PBEsol on HSE06 geometries gives iron on the indium site (Fe_In) in c-In2O3 (charge +1, spin 2, on the In site with 6 O at a mean 2.19 Å, about C2 symmetry, nucleus: In with 6 O at 2.12 to 2.29 Å, 3.33 Å from the atom with the most spin, mean of 2 alike) (remark: the sign means little, as η is near 1) a quadrupole coupling eQVzz/h of ¹¹⁵In of 115 MHz.